Simulation summary

With r2SCAN-D4//PBE0-D3(BJ), we obtain for the gas-phase reaction WO(OEt)4 → WO(OEt)3 + OEt (remark: not checked against measurements) a BDE at 298 K of 365.7 kJ mol⁻¹. With PBE0-D3(BJ), we obtain for the gas-phase reaction B(NMe2)2(OH) → B(NMe2)(OH) + NMe2 (remark: not checked against measurements) a BDE at 298 K of 437.6 kJ mol⁻¹ and a ΔS_rxn at 298 K and 1 bar of 195 J/(mol K). With CCSD(T)//PBE0-D3(BJ), we obtain for the gas-phase reaction Sn(NMe2)(OH)3 → Sn(OH)3 + NMe2 (remark: not checked against measurements) a BDE at 298 K of 260.0 kJ mol⁻¹. With r2SCAN-D4//PBE0-D3(BJ), we obtain for the gas-phase reaction Zr(OMe)4(NH2Me) → Zr(OMe)4 + MeNH2 (remark: not checked against measurements) a BDE at 298 K of 63.9 kJ mol⁻¹.